When the recoil ejection of HfCl from the surface of m-HfO2(-111) + 0.8 HCl nm⁻² (added to the bare surface) (collective kick of the HfCl unit (shared ligands in) along the surface normal, outward, 6 Hf–O and 2 Cl–Hf bonds to the surface, Hf at −1.82 Å relative to the highest atom, 1.31 nm² cell, 0 K) is calculated with r²SCAN, the mean Bader charge of the O bonded to it (before the kick) is -1.28 e.